Pt5AuSi (#123) by r2SCAN (remark: metallic, and in good metals electrons carry most of the heat) => bulk over shear modulus 3.93, longitudinal sound speed 4.10 km/s, transverse sound speed 1.79 km/s, mean sound speed 2.02 km/s, Debye temperature 240 K, minimum lattice thermal conductivity 0.68 W/(m K)
Tl4Sn5Sb8Se24 (#12) by r²SCAN+rVV10 => absorption of a small sphere in water (400 to 700 nm) 5.9 μm²/μm³, absorption of a small sphere in water (700 to 1350 nm) 1.5 μm²/μm³